- CsBaAs in F-43m, cubic, (211) surface: DFT (r2SCAN) (remark: may be polar) surface energy γ 0.32 J m⁻²
- MgZnScAlS5 in P3m1, (0001) surface: DFT (r2SCAN) surface energy γ 0.21 J m⁻²
- tetragonal molybdenum nickel boride, (301) surface, no spin: DFT (r2SCAN) surface energy γ 3.19 J m⁻²
- K2NiC25N(PF6)F4 in P1, triclinic, (001) surface, another cut: r²SCAN+rVV10 (remark: may be polar) surface energy γ 0.19 J m⁻²
- ZrRuSe in F-43m, cubic, (110) surface: DFT (r2SCAN) surface energy γ 1.34 J m⁻²
- La3Pt2Au3Bi in P-62m, (30-32) surface: DFT (PBEsol) surface energy γ 0.92 J m⁻²
- Rb8Ag2WS8 in C2, monoclinic, (11-2) surface: DFT (r2SCAN) (remark: perhaps lowered by a distortion) surface energy γ 0.18 J m⁻²
- AgOF in P-1, triclinic, (110) surface: DFT (r2SCAN) surface energy γ 0.27 J m⁻²
- HfAsTe in Immm, (001) surface: r²SCAN+rVV10 surface energy γ 0.59 J m⁻²
- MnIrSi in Pnma, orthorhombic, (101) surface: DFT (r2SCAN) surface energy γ 1.90 J m⁻²
- V12Cu3Ga4AlN4 in R3, rhombohedral, (10-10) surface: DFT (PBEsol) surface energy γ 2.68 J m⁻²
- MgTcO3 in R3c, rhombohedral, (11-20) surface: DFT (r2SCAN) surface energy γ 1.78 J m⁻²
- ThCr2Si2 in I4/mmm, tetragonal, (001) surface: DFT (r2SCAN) surface energy γ 2.17 J m⁻²
- NaFeCr4S8 in F-43m, cubic, (210) surface: DFT (r2SCAN) surface energy γ 0.63 J m⁻²
- HfZr3O8 in P-1, triclinic, (-112) surface: DFT (r2SCAN) surface energy γ 1.38 J m⁻²
- SnReCl6 in P-31c, trigonal, (11-24) surface: r²SCAN+rVV10 surface energy γ 0.17 J m⁻²
- Sc6Ni8Rh8Si7 in Fm-3m, (111) surface, no spin: DFT (r2SCAN) surface energy γ 1.94 J m⁻²
- NaTcO(AsO4) in Pna21, orthorhombic, (001) surface: DFT (r2SCAN) surface energy γ 0.68 J m⁻²
- SrCu2Ni2F12 in Pn-3, cubic, (301) surface: r²SCAN+U (remark: may be polar) surface energy γ 0.79 J m⁻²
- K4MgP2 in R-3m, (10-14) surface: DFT (r2SCAN) surface energy γ 0.27 J m⁻²
- TiNb3VTe2Se6 in P63/mmc, hexagonal, (0001) surface, another cut: DFT (PBEsol) surface energy γ 0.78 J m⁻²
- LaPtIn in P-62m, (10-11) surface: DFT (r2SCAN) surface energy γ 1.12 J m⁻²
- MnRuIrBe in P4mm, tetragonal, (001) surface: DFT (r2SCAN) surface energy γ 2.50 J m⁻²
- Zn11Sn3Ge4Sb2Te10 in I-4m2, (103) surface: r²SCAN+rVV10 surface energy γ 0.62 J m⁻²